Calculated properties

| formula | system | theory | remark | result |
|---|---|---|---|---|
| the reaction Ni(CH2CHCH2)2* → Ni(CH2CHCH2)* + CH2CHCH2* on Al/Ni-terminated NiAl(110) precovered with 10.7 H per nm² | 0.94 nm² cell | rev-vdW-DF2 | the layer rearranges into a higher form than its reference, and a lower one may exist | TS Ni···C distance (bond cleavage) 2.67 Å; modulus of the imaginary harmonic frequency of the transition structure on a rigid slab 29 cm-1; net Bader charge of the adsorbate at the transition state -1.24 e; ZPE difference between transition state and initial state 0.00 eV |
| reaction Ni(iPr-dad)* → Ni* + iPr-dad* on Ni/Si-terminated NiSi(111) | iPr-dad: 1,4-diisopropyl-1,4-diazabutadiene | rev-vdW-DF2 | the saddle has no imaginary mode on a rigid slab | TS Ni···C distance (bond cleavage) 3.42 Å; net Bader charge of the adsorbate at the transition state -1.89 e; ZPE difference between transition state and initial state 0.00 eV |